Q: What does transition-state theory on optB88-vdW//r²SCAN+rVV10 (no better than guessing on published processes) give for the initial uptake of MoCl5 after the inhibitor butyl(dimethylamino)dimethylsilane (100 Pa; a full layer wherever it stays) on bare Mo(110) versus amorphous Si3N4 with 4.3 NH2 and 4.3 NH per nm² (precursor at 10 Pa) (remark: r2SCAN+rVV10 missed its lab check on sticking probabilities; first steps on ideal surfaces, not a film's selectivity; one patch of a glass that a learned potential made; the slab has a lower form; this approach missed its lab check on selectivity; uptake on Mo(110) is rough; uptake on Si3N4 may be too high)?
A: The base-10 logarithm of the uptake rate on Mo(110) relative to Si3N4 at 250 °C is 0.0, the base-10 logarithm of the uptake rate on Mo(110) relative to Si3N4 at 400 °C is 0.0 and the base-10 logarithm of the uptake rate on Mo(110) relative to Si3N4 at 550 °C is 0.4.